DFT results

compound, space group, method, result
NiZn5, "P-62m, No. 189", DFT (r2SCAN), interband ε_2 at 3 eV 17; interband ε_2 at 5 eV 6.4
Mg8Ag6Al, "R-3, No. 148", DFT (r2SCAN), interband ε_2 at 3 eV 9.5; interband ε_2 at 5 eV 2.4
C14 ZrV2, -, DFT (r2SCAN), interband ε_2 at 3 eV 18; interband ε_2 at 5 eV 9.6
Ni2ZrSi, "P63/mmc, No. 194", DFT (r2SCAN), interband ε_2 at 0.5 eV 5.3; interband ε_2 at 0.75 eV 22; interband ε_2 at 1 eV 34; interband ε_2 at 1.25 eV 27; interband ε_2 at 1.5 eV 18; interband ε_2 at 2 eV 13
Mg2NiAu8, "Immm, No. 71", DFT (r2SCAN), interband ε_2 at 3 eV 8.2; interband ε_2 at 5 eV 4.7
NbNi2Rh, "Pmmn, No. 59", DFT (r2SCAN), interband ε_2 at 3 eV 31; interband ε_2 at 5 eV 8.7
Ti2Ag3, P4/nmm, DFT (r2SCAN), interband ε_2 at 0.5 eV 35; interband ε_2 at 0.75 eV 35; interband ε_2 at 1 eV 32; interband ε_2 at 1.25 eV 34; interband ε_2 at 1.5 eV 31; interband ε_2 at 2 eV 20
CeMnAl2, "Cmcm, No. 63", DFT (r2SCAN), interband ε_2 at 0.5 eV 32; interband ε_2 at 0.75 eV 33; interband ε_2 at 1 eV 35; interband ε_2 at 1.25 eV 32; interband ε_2 at 1.5 eV 30; interband ε_2 at 2 eV 21
Pd2Au5Zn5, "C2/m, No. 12", DFT (r2SCAN), interband ε_2 at 3 eV 7.6; interband ε_2 at 5 eV 5.0
Sc4RuGa3, P4/mmm, DFT (r2SCAN), interband ε_2 at 3 eV 16; interband ε_2 at 5 eV 9.8
CaAgAu4, "F-43m, No. 216", DFT (r2SCAN), interband ε_2 at 3 eV 6.3; interband ε_2 at 5 eV 3.6
Ba3Ag4In4, "C2/m, No. 12", DFT (r2SCAN), interband ε_2 at 3 eV 6.9; interband ε_2 at 5 eV 4.4
ScTi2Mo, "P4/mmm, No. 123", DFT (r2SCAN), interband ε_2 at 3 eV 17; interband ε_2 at 5 eV 7.8
Ca3Cu4Ge4, "Immm, No. 71", DFT (r2SCAN), interband ε_2 at 3 eV 8.7; interband ε_2 at 5 eV 7.1
HfCuGa2, "P4/mmm, No. 123", DFT (r2SCAN), interband ε_2 at 0.5 eV 20; interband ε_2 at 0.75 eV 20; interband ε_2 at 1 eV 20; interband ε_2 at 1.25 eV 20; interband ε_2 at 1.5 eV 18; interband ε_2 at 2 eV 19
ScRu3Sn2, "P-3m1, No. 164", DFT (r2SCAN), interband ε_2 at 3 eV 15; interband ε_2 at 5 eV 11
Y3Ag2Si4, C2/m, DFT (r2SCAN), interband ε_2 at 0.5 eV 40; interband ε_2 at 0.75 eV 30; interband ε_2 at 1 eV 30; interband ε_2 at 1.25 eV 22; interband ε_2 at 1.5 eV 19; interband ε_2 at 2 eV 17
Sc2NiPd, "Fm-3m, No. 225", DFT (r2SCAN), interband ε_2 at 3 eV 8.4; interband ε_2 at 5 eV 12
V5Fe, "Cmmm, No. 65", DFT (r2SCAN), interband ε_2 at 0.5 eV 83; interband ε_2 at 0.75 eV 48; interband ε_2 at 1 eV 43; interband ε_2 at 1.25 eV 44; interband ε_2 at 1.5 eV 42; interband ε_2 at 2 eV 33
Zr6NbPd5, "Immm, No. 71", DFT (r2SCAN), interband ε_2 at 3 eV 11; interband ε_2 at 5 eV 10
V4GeC2As, "P-6m2, No. 187", DFT (r2SCAN), interband ε_2 at 3 eV 11; interband ε_2 at 5 eV 17
Zr2TaZn, "Pmmm, No. 47", DFT (r2SCAN), interband ε_2 at 3 eV 15; interband ε_2 at 5 eV 9.7
Pd8In2Bi, "P4/mmm, No. 123", DFT (r2SCAN), interband ε_2 at 0.5 eV 32; interband ε_2 at 0.75 eV 38; interband ε_2 at 1 eV 56; interband ε_2 at 1.25 eV 49; interband ε_2 at 1.5 eV 38; interband ε_2 at 2 eV 22
LaNi5Si2, Immm, DFT (r2SCAN), interband ε_2 at 3 eV 11; interband ε_2 at 5 eV 7.1